Computed values

formula, symmetry, system, functional, remark, result, experiment
cubic SnTe, -, "substitutional zirconium impurity at the tin site (Zr_Sn), 1 in 16", HSE06 hybrid DFT, "doubtful: the moment doesn't fit the electron count, so bands are partly filled on this k-mesh", calculated max. energy gap near EF 0.429 eV; calculated ε(lowest unoccupied) − ε(highest occupied) 0.000 eV; total spin magnetic moment of the cell 1 μB; largest local magnetic moment (spin contribution) 0.665 μB, "undoped SnTe (rock-salt, Fm-3m): band gap 0.3 eV (0 K, direct)"
TmPd2Sn, Fm-3m, -, WC, -, magnetization M 0.35 μ_B/atom, -
WMo3, Fm-3m, "Fe substituting for Mo (next to 4 Mo and 4 W), 4.17% Fe", r2SCAN meta-GGA, "doubtful: the moment doesn't fit the electron count, so bands are partly filled on this k-mesh", calculated ε(lowest unoccupied) − ε(highest occupied) 0.000 eV, -
monoclinic Ga2Al5N7, C2/m, "substitutional oxygen impurity at the nitrogen site (O_N) (next to 5 Al and 1 Ga), 3.57% O", HSE06 hybrid DFT, -, calculated max. energy gap near EF 4.125 eV; calculated ε(lowest unoccupied) − ε(highest occupied) 0.000 eV, -